HfZrPtS6 (No. 156), S-site N (NS) (site 5 of 6), substituted fraction x = 1/24; rVV10; computed widest band gap in the vicinity of the Fermi level 0.522 eV; computed HOMO-LUMO gap 0.522 eV
L12 PdCu3 (No. 221), Pd-site Ta (TaPd), substituted fraction x = 1/8; DFT-PBEsol; density of states within about 0.4 eV of the Fermi energy 0.427 states/eV per atom
Mg4IrRh3 (R-3m), (10-10) surface, 5.0 Å film; DFT-PBEsol; vacuum work function 3.65 eV
ScGe, (001) film, about 10 Å thick; hybrid DFT (HSE06); density of states within about 0.2 eV of the Fermi energy 0.596 states/eV per atom